{"compound": "low cristobalite (SiO₂)", "system": "neutral Hᵢ defect, 24 atoms/cell", "method": "SCAN", "net spin moment of the cell [μB]": 1, "largest spin moment on one atom [μB]": 0.379}